Computed values

Q: What does r2SCAN+D3(BJ) give for tetragonal CsNa$_2$NbO$_4$ [I$\bar{4}$2m, no. 121] (-1% (001) biaxial strain)?
A: The cell volume per atom is 17.4 Å³ per atom.

Q: What does MACE-MPA-0 (machine-learned potential) give for cubic Ag$_3$Co$_4$Si$_4$ [I$\bar{4}$3m, no. 217]?
A: The cell volume per atom is 14.7 Å³ per atom.